First-principles data

Within r²SCAN+rVV10, t-HfO2:Gd (P42/nmc) with 6.25% Gd on the cation sublattice and 1.56% charge-compensating V_O on the O sublattice (epitaxial constraint: polar phase (001), biaxial strain +3%, orientation of lowest energy for this phase, 1 SQS, Hf30Gd2O63) (remark: the tetragonal cell is distorted, and is tetragonal only on average) is found to have an average QTAIM atomic charge of Gd of 2.23 e, an average QTAIM atomic charge of Hf of 2.72 e and an average QTAIM atomic charge of O of -1.37 e.

A surface Ga atom (bonded to 3 O; 0.4 Å below the surface's top heavy atom; one of 4 alike) of clean (010) surface of β-Ga2O3 was studied in r²SCAN ΔSCF on r²SCAN+rVV10 geometries (remark: its lab check passed, but had no case like this; the surface is metastable, as it has a lower form), where its Ga 2p3/2 BE shift from the substrate signal equals 0.50 eV, its Ga 2p3/2 CLS in the initial-state approximation, relative to the substrate peak equals 0.53 eV and its core-hole screening contribution to the Ga 2p3/2 BE shift relative to the substrate signal equals -0.03 eV.

An O atom (bonded to 2 In and 1 Ga; 3.21 Å from the defect) at an O vacancy (charge +2; the missing O was bonded to 2 In and 1 Ga; nearest metals Ga at 2.0 Å, In at 2.4 Å, Zn at 2.8 Å, Ga at 2.8 Å and In at 2.8 Å) in amorphous InGaZnO4 of low density (4.75 g/cm³) was studied in r2SCAN (remark: such values missed their lab check; a learned potential made the glass; includes a lasting rearrangement of the glass), where its ¹⁷O quadrupole coupling C_Q (eQV_zz/h) equals 5.59 MHz and its quadrupole asymmetry parameter η equals 0.55.

A surface Ir atom (bonded to 9 Ir, and to N of the adsorbate; 0.2 Å above the adsorbate-free surface's top heavy atom; one of 2 alike) beside intact adsorbed Zr(NMe2)4 on clean Ir(111) (areal coverage of 0.98 per square nanometer) was studied in r²SCAN+rVV10, where its lower end of the Ir–Ir bond-length range equals 2.73 angstrom, its longest Ir-Ir bond distance equals 2.80 angstrom and its iridium–nitrogen bond distance to the adsorbate equals 2.12 angstrom.